Computed values

Q: What does r2SCAN meta-GGA give for monoclinic TaW2Ti (#12)?
A: The volume per atom is 16 Å3/atom.

Q: What does r2SCAN meta-GGA give for orthorhombic InScO3 (#74)?
A: The volume per atom is 12 Å3/atom.

Q: What does r2SCAN meta-GGA give for tetragonal InGaAsP (#115)?
A: The volume per atom is 24 Å3/atom.

Q: What does PET-OMAD-S+D3(BJ) (machine-learned potential) give for BaMgHfSe4 (P4/nbm)?
A: The volume per atom is 29 Å3/atom.

Q: What does HSE06 hybrid DFT give for orthorhombic Ga3In2N4Sb (#44)?
A: The volume per atom is 17 Å3/atom.

Task: estimate the DFT (PBEsol) result for cubic Pd3Rh (#221).
Answer: volume per atom 14 Å3/atom

Q: What does PET-MAD-S 1.6 (machine-learned potential) give for orthorhombic Cs2K2H3Br (#47)?
A: The volume per atom is 33 Å3/atom.

Q: What does HSE06 hybrid DFT give for rhombohedral Ga2Al3P2Sb3 (#160)?
A: The volume per atom is 25 Å3/atom.

Q: What does r2SCAN meta-GGA give for tetragonal Mg2ZnO3 (#139)?
A: The volume per atom is 9 Å3/atom.

Task: estimate the DFT-LDA result for tetragonal Li2InGaO4 (#82) (at 3 GPa).
Answer: volume per atom 11 Å3/atom

Q: What does DFT-LDA give for monoclinic AgSe (#12) (remark: doubtful: it relaxed to a cell whose proportions differ from the given one's by over 8%)?
A: The volume per atom is 19 Å3/atom.

Q: What does rVV10 give for tetragonal LaAgAlSi2 (#107)?
A: The volume per atom is 21 Å3/atom.

Task: estimate the rMS-RPBEl result for hexagonal IrC (#194).
Answer: volume per atom 10 Å3/atom

Task: estimate the DFT-LDA result for MgCdCu4O6 (Pmm2).
Answer: volume per atom 10 Å3/atom

Task: estimate the rVV10 result for trigonal Zr2S3Te (#156).
Answer: volume per atom 25 Å3/atom

Task: estimate the PBEsol+U result for monoclinic CuBTeSe (#9).
Answer: volume per atom 19 Å3/atom